DFT results

Within DFT-PBEsol, IrRu6 [P-3m1] (under biaxial strain of +0.8% in the (10-10) plane) is found to have a volume of 13.6 Å³/atom. Co2KSbAs [I4mm] (-0.75% uniaxial strain parallel to [001]) was studied in PET-OMat-S (machine-learned potential), where its volume equals 21.5 Å³/atom.